Simulation summary

Calculations on GaCuSc [P-6m2, no. 187] with r2SCAN yield an average QTAIM atomic volume of Sc of 11.3 Å^3, an average QTAIM atomic volume of Cu of 17.9 Å^3 and an average QTAIM atomic volume of Ga of 20.0 Å^3.
With r2SCAN, we obtain for Rh5Sc2Te [Pbam, no. 55] a V/N of 15.6 Å³/atom.
Calculations on Rb2Ba3Br8 [C2/m] with r2SCAN+rVV10 yield an enthalpy of formation of -2.27 eV/atom.
Calculations on AgPtKH6 [P312, no. 149] with r2SCAN yield a n(K 3p) per atom summed over filled states of 6.0, a centroid of the occupied K 3p PDOS (E_VBM = 0) of -13.45 eV, a n(Pt 5d) per atom summed over filled states of 8.8, a centroid of the occupied Pt 5d PDOS (E_VBM = 0) of -3.52 eV, a n(Ag 4d) per atom summed over filled states of 9.9 and a centroid of the occupied Ag 4d PDOS (E_VBM = 0) of -2.97 eV.
Calculations on Ni4YAs2 [P42/mnm, no. 136] with r2SCAN yield an ε″ (interband, 3 eV) of 9.6 and an ε″ (interband, 5 eV) of 9.3.
Calculations on TiPdAuIn [F-43m] with r2SCAN yield a wavelength of the reflectance dip of 670 nm and a reflectance at the dip minimum of 39 %.
With r2SCAN+rVV10, we obtain for Fr2EuAgBr6 [Fm-3m] an ε″ (interband, 0.5 eV) of 4.9, an ε″ (interband, 0.75 eV) of 4.6, an ε″ (interband, 1 eV) of 0.89, an ε″ (interband, 1.25 eV) of 0.45, an ε″ (interband, 1.5 eV) of 0.31 and an ε″ (interband, 2 eV) of 0.30.
Calculations on LiTiON [Pmmn] with r2SCAN yield an electron effective mass of 1.10 m0.